Crystal  Symmetry  System  Functional  Remark  Result
DySe2  P4/nmm  -  DFT (r2SCAN)  -  visible light transmittance of a 10 nm film 68 %
ZnAlAsSe  #160  neutral aluminum-site vacancy (V_Al), Al-rich  DFT (r2SCAN)  -  net magnetic moment change Δμ 1 μB
Na2Ba2UO2S4  P-1  F on S's site, site 2i at 0.32 0.66 0.82, in the growth that favours it most  r²SCAN with HSE06 band edges  further charges may be stable  defect formation energy E^f for a mid-gap Fermi level 0.62 eV
Cu3Au-type TiIr3  -  -  DFT (r2SCAN)  -  EFG V_zz (Ir) -3.56 ×10²¹ V/m²; quadrupole asymmetry parameter for iridium 0.00; abs(C_Q) for Ir 70.2 MHz; Ir NQR frequency ν_NQR (highest line) 35.1 MHz
MgTiCuIn  #99  -  DFT (r2SCAN)  -  spin-wave stiffness coefficient 352 meV Å²; exchange stiffness constant 2.0 pJ/m
ScPdPtGa  #216  neutral gallium-site vacancy (V_Ga), Ga-rich  DFT (r2SCAN)  ends as Pd on Ga's site beside a vacancy of Pd  net magnetic moment change Δμ 0.0 μB
SrMg2(PO4)2  #147  at 300 K  DFT (r2SCAN)  -  percentage of the inverse lifetime of heat-carrying phonons due to four-phonon collisions 11; percentage contribution of tunneling to thermal conductivity 15
ZnZrNb2O8  P2  Zr on Nb's site, site 1c at 0.5 0.52 0, in the growth that favours it most  r²SCAN with HSE06 band edges  further charges may be stable  defect formation energy E^f for a mid-gap Fermi level 0.60 eV
La3Mg3IrPd2  #189  -  DFT (r2SCAN)  -  quadrupole asymmetry parameter for lanthanum 0.01
EuMg3SiN4  #88  -  r²SCAN + spin-orbit coupling  -  magnetocrystalline anisotropy K -1.23 MJ/m³; MAE -0.86 meV per magnetic atom
LuMn4Al8  #139  -  DFT (r2SCAN)  With all its spins parallel, the crystal lies 31 meV per spin above this order in r2SCAN, which is far less than in the model. So its spins don't follow the model, and none of these values can be relied on  Néel temperature T_N 770 K; lowest spin-wave speed c_min 56 km s⁻¹
Fr3FeH6  #225  -  hybrid DFT (HSE06)  -  calculated energy band gap 2.80 eV
tetragonal perovskite strontium hafnate  -  nickel-for-hafnium substitution (Ni_Hf)  r²SCAN with HSE06 band edges  further charges may be stable; The perfect crystal gains by a distortion that a defect or a carrier set off in another calculation, so it is probably unstable at 0 K, and these numbers are for the undistorted form  charge-state transition level (3+/2+) referenced to the VBM 0.68 eV; charge-state transition level (2+/0) referenced to the VBM 0.86 eV; charge-state transition level (2+/0) under the CBM 4.87 eV; charge-state transition level (0/1-) referenced to the VBM 2.02 eV; charge-state transition level (0/1-) under the CBM 3.70 eV
Cu2Al2SeS3  C2  -  DFT (r2SCAN)  signs depend on the cell's orientation  electronic term of the EO tensor element r63 -0.10 pm/V; electronic term of the EO tensor element r52 -0.10 pm/V; electronic term of the EO tensor element r41 -0.10 pm/V; electronic term of the EO tensor element r43 -0.33 pm/V; electronic term of the EO tensor element r32 -0.33 pm/V
Rb2HgO  Cm  -  r²SCAN+rVV10 shifted to the HSE06 gap  -  direct-transition absorption coefficient α(589 nm) 21 per μm
EuPd3  #221  -  r²SCAN+U  -  Néel temperature T_N 14 K; mean-field critical temperature 24 K; T_CW 9.1 K; energy width of the spin-wave spectrum 4.1 meV
LaNiAuSn2  P4/nmm  -  DFT (r2SCAN)  -  EFG V_zz (Au) -14.1 ×10²¹ V/m²; quadrupole asymmetry parameter for gold 0.00; abs(C_Q) for Au 186 MHz; Au NQR frequency ν_NQR (highest line) 93.0 MHz
La2MgAg4In3  #115  -  DFT (r2SCAN)  -  universal elastic anisotropy index 1.1
VMoAl  #156  -  DFT (r2SCAN)  -  energy above the hull (EAH) 45 meV atom⁻¹
half-Heusler TbNiSb  F-43m  -  DFT (r2SCAN)  -  electron polaron effective mass 0.73 mₑ
silver permanganate  #14  -  r²SCAN + spin-orbit coupling  The undoped crystal's own electrons and holes change the coefficient by 10 μV/K or more up to 10¹⁸ per cm³ at 600 K and up to 10²⁰ at 900 K, and the second set's often at heavier doping and lower temperature too. Those values hang on the gap, and on giving electrons and holes the same relaxation time. r2SCAN usually makes a gap too narrow. HSE06 gives these bands a gap of 1.41 eV  S_undoped(300 K) with DOS scattering 322 μV/K
LaTaN3  #12  -  DFT (r2SCAN)  -  net magnetization 0.00 μ_B/atom
PbAs2O6  P-31m  W on As's site, in the growth that favours it most  r²SCAN with HSE06 band edges  -  E_f(q = +1, E_F = E_VBM) -0.78 eV; E_f(q = 0, E_F = E_VBM) 1.56 eV; E_f(q = -1, E_F = E_VBM) 4.94 eV
CrV2O6  P-1  -  r²SCAN+U  -  shortest V–O distance 1.64 Å; shortest Cr–O distance 1.94 Å